LaY3Rh4 (No. 166) by r²SCAN -> average net Bader charge per La atom 1.30 e, average net Bader charge per Y atom 1.62 e, average net Bader charge per Rh atom -1.54 e
CaSbF5 (Cc) by r²SCAN -> average net Bader charge per Ca atom 1.71 e, average net Bader charge per Sb atom 2.25 e, average net Bader charge per F atom -0.79 e